Q: What does HSE06 give for an O vacancy near the interface of Si4O5N2 on Si(001) (3.4 Å into the amorphous Si4O5N2 from interface 2, at a site bonded to 2 Si) (remark: one site in one model; a metastable level; this method missed its lab check; includes rebonding)?
A: The configuration-coordinate difference ΔQ between the +2 and +1 charge states is 5.6 amu^½ Å.

Q: What does HSE06 on r2SCAN geometries give for an O atom (bonded to 1 In and 2 Zn at 1.89 to 2.03 Å) in amorphous InGaZnO₄ (defect-free, quenched sample 4) (remark: such values missed their lab check; a learned potential made the glass)?
A: The ¹⁷O quadrupolar coupling constant C_Q is 5.67 MHz.

Task: estimate the r2SCAN result for the Σ5 (310)[001] symmetric tilt grain boundary in CsCl-type RhAl (remark: not checked against measurements).
Answer: interfacial work of separation 3.50 J/m²

Q: What does harmonic transition-state theory on rev-vdW-DF2 give for the step from cyclo[CCH₂CH₂CH(O)CHCH₂CH₂CH]* and O* (initial state) to cyclo[CCH(O)CH₂CH₂CCHCH₂CH₂]* and OH* (final state) on the Rh(111) facet (remark: this method missed its lab check on barriers)?
A: The 200 °C forward rate constant per site at unit coverages, log10(k/s⁻¹) is 2.6, the 300 °C forward rate constant per site at unit coverages, log10(k/s⁻¹) is 4.5, the 400 °C forward rate constant per site at unit coverages, log10(k/s⁻¹) is 5.8 and the log10(k_rev/s⁻¹) at 300 °C, per site at unit coverages is 3.0.

Task: estimate the optB86b-vdW on r2SCAN geometries result for vacancy-assisted Al migration in iridium (Ir) (Fm3̄m) (on Ir's site, paired with a vacancy of Ir) (remark: the same calculation in r2SCAN missed its lab check on differences between solutes).
Answer: Ea for diffusion, equilibrium cv 4.11 eV and activation energy for diffusion with a frozen-in vacancy concentration 2.36 eV

Task: estimate the PBEsol result for F-substituted O site in an a-HfO₂ stack with TiN(111) electrodes on both sides and 5.2 more O per square nanometre (1.9 Å from the electrode's outer plane at interface 1, at a site bonded to 1 Hf + 3 Ti, 8.6×10¹³ per cm²) (remark: one site in one model; the defect moves or rebonds away from this site; includes a wider rearrangement of the stack; another form of the defect shifts it differently; the oxide holds a little charge at the Fermi level; only its sign was checked against measurements).
Answer: shift in electron barrier height (positive if the EWF increases) 0.31 eV

Task: estimate the r2SCAN+rVV10//rev-vdW-DF2 result for the reaction Pt(PF3)2* → Pt(PF3)* + PF3* on Si-terminated PtSi(011) (axes b < a < c) (remark: the same calculation in rev-vdW-DF2 missed its lab check).
Answer: activation energy from the adsorbed reactant 1.08 eV

Task: estimate the rev-vdW-DF2 result for SiH₂Br(ads) on W(110).
Answer: net Bader charge of the adsorbate -0.56 e, ΔΦ_ads at an area of 1.14 nm² per adsorbate 0.10 eV and top harmonic vibrational frequency of the adsorbed species 1549 1/cm

Task: estimate the HSE06 + transition-state theory with a kT/h prefactor result for a Si dangling bond (backed by two Si and one Ge, a centre of the Pb family) near the interface of SiO2 on Si0.75Ge0.25(001) strained to Si (0.9 Å into the Si0.75Ge0.25 from interface 1, total charge 0, reaction: Si-H → bare Si + H on a nearby anion) (remark: one path at one site in one model; this method missed its lab check).
Answer: log10 of the ZPE-corrected forward rate constant in s⁻¹ at 125 °C -11.8 and log10 of the ZPE-corrected forward rate constant in s⁻¹ at 400 °C -1.5

Task: estimate the r2SCAN ΔSCF result for N replacing O in cuprite dicopper oxide (charge -1, atom: O with 4 Cu at 1.83 to 1.87 Å, 3.7 Å from the defect) (remark: such values missed their lab check).
Answer: O 1s core-electron binding energy shift (ΔCEBE) relative to the pristine lattice -0.57 eV, initial-state term of ΔEB(O 1s) (defective minus perfect crystal) -0.57 eV and screening contribution to the O 1s binding-energy shift with respect to the pristine crystal 0.00 eV

Q: What does rev-vdW-DF2 give for In vacancy in freestanding monolayer InSe (remark: a lower state was found; such values missed their lab check)?
A: The ε(2+/+) − Ev is -0.74 eV, the Ec − ε(2+/+) is 2.20 eV and the (+2/+1) transition level referenced to vacuum is -6.90 eV.

Task: estimate the PBEsol ΔSCF on r2SCAN+rVV10 geometries result for a B atom (in BCl2; bonded to 2 Cl, and to N of the surface) of reacted BCl3 (split into BCl2 (on Al and N) and Cl (on Al)) on bare AlN(10-10) (coverage 1.08 per nm²) (remark: not checked against measurements; other products may be lower; less sure, as electrons probably drifted into a level that the hole pulls down).
Answer: shift in B 1s core ionisation energy relative to boron attached to 3 Cl in BCl₃ gas -1.99 eV